Calculated properties

LaCuGe2 (Cmcm), (001) surface, 6.3 Å film; DFT-r2SCAN; work function φ: 4.06 eV
monoclinic SrTcO$_3$ (100) (C2/m, No. 12), film thickness 18.2 Å; DFT-HSE06; calculated E$_{gap}$: 1.53 eV
β-germanium nitride (0001) (P6$_3$/m, No. 176), film thickness 7.7 Å; DFT-r2SCAN; E$_{surf}$: 2.29 J/m^2
Ta2GaC MAX phase (P63/mmc), Cr substituting for Ta, 1 in 16; r2SCAN+rVV10; density of states within about 0.4 eV of the Fermi energy: 0.369 states/eV per atom